First-principles data

M-phase (P21/c) ZrO2 (100) film with 6 layers of metal ions and vacuum on both sides, with 1 × (3 O replaced by 2 N) on each face per 28 Å² cell by r²SCAN on r²SCAN+rVV10 geometries (remark: not checked against measurements) => surface energy (mean of both faces, relative to the crystal and free NH3 and H2O at 0 K) 4.61 J/m2, energy relative to the bulk monoclinic (P21/c) phase and free NH3 and H2O at 0 K 1326.6 meV per cation, energy change from the bare film (per 3 O replaced by 2 N, taking up NH3 and giving off H2O, negative if favorable) 4.968 eV, magnitude of the difference between its faces' vacuum levels 0.00 eV
tetragonal (P42/nmc) ZrO2 with La on 6.25% of the cation sites, compensating vacancies on 1.56% of the O sites and uncompensated vacancies on 3.12% of the O sites, stress-free, one quasi-random Zr30La2O61 cell by r2SCAN meta-GGA (remark: not checked against measurements) => shortest edge of the pseudocubic cell 5.123 Å, middle edge of the pseudocubic cell 5.129 Å, longest edge of the pseudocubic cell 5.236 Å
clean tungsten (110) surface, MoCl5 adsorbed on a full inhibitor layer of butanoic acid (bound by nPrCOOH → C4H7O* + O* + ½ H2; 4.0 per nm²), 1.48 nm² cell by transition-state theory on r²SCAN+rVV10 (remark: not checked against measurements; with estimated vibrations) => Arrhenius activation energy of molecular desorption (400 °C) 1.78 eV, log10 of the prefactor of molecular desorption in s⁻¹ (400 °C) 18.7, log10 of the rate constant of molecular desorption in s⁻¹ (250 °C) 1.5, log10 of the rate constant of molecular desorption in s⁻¹ (400 °C) 5.3, log10 of the rate constant of molecular desorption in s⁻¹ (550 °C) 7.8
a bilayer of α-In2Se3 (fourfold side down) on α-In2Se3 (fourfold side up) midway between AcBbA BcCaB and AcBbA CaAbC stacking, sites lettered from the bottom, anions in capitals, doped by two symmetric gates, carriers at 300 K, atoms held fixed by DFT-LDA (remark: not checked against measurements) => electronic free energy relative to AcBbA BcCaB stacking with 3×10¹³ electrons per cm² 21.05 meV per unit cell
single Cr atom on suspended single-layer 1T-PtSe2 with one V_Se in the top face, where it lands from above by r²SCAN+rVV10 => Bader charge of Cr 0.97 e, Hirshfeld moment of Cr 3.86 μB, net spin moment 4 μB, shortest Cr-Pt distance 2.49 Å
ligand-exchange reaction [Cu(H2O)4]⁺ + C2H4N4 → [Cu(C2H4N4)(H2O)2]⁺ + 2 H2O in aqueous solution, ligand, in any protonation state: 3-amino-1,2,4-triazole by ωB97M-V/SMD//B3LYP-D4 with 12 explicit outer waters plus a DLPNO-CCSD(T) correction found without them (remark: the same calculation in ωB97M-V/SMD missed its lab check; the method's mean absolute error on like measurements is 2.3 log units; a structure keeps a stray imaginary mode) => log10 of the binding constant at 25 °C 8.4
germanium-I, Ti interstitial defect, net spin 2 μB at charge +2 and 3 μB at charge +1 by r2SCAN meta-GGA (remark: one charge would lose its carrier to a band; this method missed its lab check) => transition level above valence band (+2/+1) -0.05 eV, transition level below conduction band (+2/+1) 0.50 eV
gas-phase dissociative ionization e⁻ + Ir(Me-amd)(cod) → Ir(Me-amd) + cod⁺ + 2 e⁻, Me-amd: N,N'-dimethylacetamidinato, cod: 1,5-cyclooctadiene by PBE0-D3(BJ)//ωB97X-D3(BJ) (remark: not checked against measurements) => thermochemical threshold energy at 0 K 13.44 eV
gas-phase formation of SiH(CH3)3 and AlH2(CH3) from Si(CH3)4 and AlH3 via ligand exchange by PBE0-D3(BJ)//ωB97X-D3(BJ) (remark: not checked against measurements) => activation enthalpy at 298 K (from separated reactants, singlet path) 76.2 kJ/mol
H/Si(001)-(2×1), H-covered everywhere but the reaction site, reaction GeCl4(g) → GeCl3* + Cl* (dissociative adsorption) at the two atoms of one dimer (bare Si and bare Si), 2.36 nm² cell by r²SCAN+rVV10 => zero-point correction to the activation barrier (from the adsorbed state) -0.01 eV, zero-point correction to the transition-state energy (relative to the separated reactants) 0.00 eV, zero-point correction to the adsorption energy before reaction 0.01 eV, zero-point correction to the reaction energy (from the separated reactants to the product) 0.03 eV
*N2O → *NO + *N over Ni(111) by RPBE//rev-vdW-DF2 (remark: not checked against measurements) => reaction energy (each species adsorbed separately) -1.65 eV
amorphous SiO2 surface bearing 4.1 OH groups per nm², reaction [C4H9O3P]H* + HfI4 → [C4H9O3P]HfI3* + HI at a full inhibitor layer of butylphosphonic acid (bound by BuPO3H2 + OH* → PC4H10O3* + H2O; 3.4 per nm²), 1.45 nm² cell, gas at 10 Pa by transition-state theory on optB88-vdW//r²SCAN+rVV10 (remark: not checked against measurements; a chelated product may be lower; one patch of a glass that a learned potential made; the slab has a lower form; with estimated vibrations) => log10 of the net rate per site in s⁻¹, ignoring competing reactions (150 °C) 4.0, log10 of the net rate per site in s⁻¹, ignoring competing reactions (250 °C) 3.9, log10 of the net rate per site in s⁻¹, ignoring competing reactions (350 °C) 3.9